Simulation summary

DFT-HSE06 gives substitutional tin on the arsenic site in zinc blende gallium arsenide (F-43m) (charge 0, spin 1/2, about C1 symmetry, nucleus: As with 4 Ga at 2.43 to 2.46 Å, 4.09 Å from the atom with the most spin) (remark: probably depends on the cell's size; sensitive to the k-mesh; the isotropic part lacks core polarization; in a test radical the isotropic part was over 25% off the all-electron value) an arsenic-75 hyperfine tensor eigenvalue with the smallest absolute value of -6.28 MHz, a principal HFCC A(⁷⁵As), intermediate in magnitude of -9.00 MHz and a largest-magnitude principal value of the ⁷⁵As hyperfine tensor of 27.6 MHz.